First-principles data

HfTiB4 in Immm was studied in HSE06 hybrid DFT, where its formation energy equals -1.09 eV per atom.
Cd6SSe5 in P3m1 was studied in HISS, where its calculated band gap equals 1.97 eV.
CuIn2 in Fm-3m was studied in DFT (PBEsol), where its volume equals 20.5 Å³ per atom.
Within DFT (PBEsol), MoNb2Ru9 in P-3m1 is found to have a density of states within about 0.4 eV of the Fermi level of 1.042 states/eV per atom.
Within PBEsol+DMFT, NbO in Pm-3m (at 7.5 GPa) is found to have a largest lasting moment of a d shell in the paramagnet of 0.112 μB, a largest instantaneous moment of a d shell of 1.579 μB and a mass enhancement of the quasiparticles of 1.124.
Within HISS+SOC, PbSe4Zn3 in P-43m (at the lattice parameters of PbZn3S4) is found to have a calculated smallest direct gap of 1.872 eV.
CuORb in I4/mmm was studied in r2SCAN meta-GGA, where its static dielectric constant equals 6.5.
Within DFT (PBEsol), CsRbTe in P4/nmm is found to have a volume of 53.3 Å³ per atom.
Al3BN2P2 in P3m1 was studied in HSE06 hybrid DFT (remark: without LO-TO splitting), where its highest zone-center phonon frequency equals 905 cm⁻¹.
Within SCAN+rVV10, AgAuBaGe2 in I-4m2 is found to have a volume of 22.1 Å³ per atom.
Within r2SCAN+SOC, Al2N5PSi2Sr2 in P1 is found to have a volume of 13.8 Å³ per atom.
Within HSE06 hybrid DFT, MoN in P63/mmc (-1.2% biaxial strain in the (11-20) plane) is found to have a density of states within about 0.2 eV of the Fermi level of 0.281 states/eV per atom, an energy relative to the unstrained cell of 7.891 meV/atom and a mean in-plane stress, positive in tension of -10.62 GPa.
B8BaCaNb2 in Immm was studied in PET-MAD-S 1.6 (machine-learned potential), where its formation energy equals -0.43 eV per atom.
AlAs2Ga3N2 in R3m was studied in MS-B86bl, where its density of states within about 0.2 eV of the Fermi level equals 0.119 states/eV per atom.
Within HSE06 hybrid DFT, Ni2O6SbSc in R3 (-0.5% (11-20) biaxial strain) (remark: not the ground state) is found to have a strain normal to the (11-20) plane of 0.422 %.
Within DFT (PBEsol), AuInS2 in Pmn21 (remark: without LO-TO splitting) is found to have a highest zone-center phonon frequency of 333 cm⁻¹.
When unstrained As2Cd (tetragonal, I4122) is measured, a = 7.954, c = 4.678 Å (300 K) and the density is 5.64 g/cm³. Within r2SCAN meta-GGA, As2Cd in I4122 (-1.6% axial strain in the [110] direction) is found to have a lattice constant a of 7.985 Å, a lattice constant c of 4.742 Å, a density of 5.762 g/cm³, a mean distance to the nearest neighbour of 2.533 Å, a shortest distance from Cd to its first shell of neighbours of 2.711 Å and a longest distance from Cd to its first shell of neighbours of 2.723 Å.
Within r2SCAN+SOC, AgSi in Immm is found to have a density of states within about 0.2 eV of the Fermi level of 0.283 states/eV per atom and a mean Fermi velocity of 6.940 10⁵ m/s.
Cd2MgSeTe2 in C2 was studied in DFT (PBEsol), where its volume equals 27.0 Å³ per atom.
Within rev-vdW-DF2, 1T-Se2Ta in P-3m1 (-1% axial strain in the [1-100] direction) is found to have a density of states within about 0.2 eV of the Fermi level of 0.518 states/eV per atom, a mean Fermi velocity of 5.241 10⁵ m/s, an energy relative to the unstrained cell of 0.916 meV/atom and a uniaxial stress, positive in tension of -1.333 GPa.
Within r2SCAN meta-GGA, Ag2RuSc3 in P4/mmm (at the lattice parameters of Sc3RuPt2) is found to have a resistivity at 300 K of 11.6 μΩ cm.
S4SnV in P2/m was studied in HSE06+D3(BJ) (remark: doubtful: the cell isn't fully relaxed), where its calculated band gap equals 0.00 eV.
Al2As4Ca3 in C2/c (-2.4% (010) biaxial strain) was studied in DFT (PBEsol) (remark: without LO-TO splitting), where its highest zone-center phonon frequency equals 376 cm⁻¹.
Within PET-OMAD-S+D3(BJ) (machine-learned potential), AlN6Sc4Y in Pmmm (remark: without LO-TO splitting) is found to have a highest zone-center phonon frequency of 702 cm⁻¹.
half-Heusler BiCoZr (-2% axial strain in the [110] direction) was studied in r2SCAN meta-GGA, where its calculated smallest direct gap equals 1.870 eV.
MoO12Y6 in R-3 (uniaxial [11-20] strain of +3%, laterally clamped) was studied in HSE06 hybrid DFT, where its calculated band gap equals 3.69 eV.
Within DFT (PBEsol), CdMgS2Te2Zn2 in Cm (remark: doubtful) is found to have a static dielectric constant of 10.3.
Within r2SCAN meta-GGA, Ga2InLuN4 in I-4 is found to have a mean electron effective mass of 0.21 electron masses.
Within DSH, CdMg3O2S2 in C2 is found to have a calculated smallest direct gap of 3.933 eV.
Within HSE06 hybrid DFT, La4S2TeSeH4 in C2/m is found to have a calculated band gap of 2.73 eV.
CuSiPS in R3m was studied in DFT (PBEsol), where its shear modulus (Hill average) equals 46.93 GPa, its Young's modulus (Hill average) equals 121.7 GPa, its elastic constant C11 equals 167.2 GPa, its elastic constant C12 equals 70.13 GPa, its elastic constant C13 equals 59.65 GPa and its elastic constant C33 equals 186.7 GPa.
Within r2SCAN meta-GGA, As3In4N in Cm is found to have a volume of 24.7 Å³ per atom.